## Mn3WO6 in R-3
r2SCAN results
remark: not the ground state
strong optical absorption onset E_onset at 10 μm⁻¹: 1.513 eV
n(589 nm): 2.299
n(193 nm): 2.107

## β-magnesium molybdate, Ti_Mg center (site 2 of 2), site fraction 1/4
r2SCAN results
strong optical absorption onset E_onset at 10 μm⁻¹: 0.664 eV
reflectance at 589 nm: 9.560 %
n(589 nm): 1.888
k (589 nm): 0.098
n(193 nm): 1.914
k (193 nm): 0.909